First-principles data

Within DFT-r2SCAN, P substituting for Te in Ga4SnSb2Te (space group I-42m) (1 in 4) is found to have a substitution energy of 0.39 eV. Ti substituting for Sn in IrSn2 (space group Fm-3m) (1 in 16) was studied in PET-OMat-S (machine-learned potential), where its substitution energy equals -0.76 eV.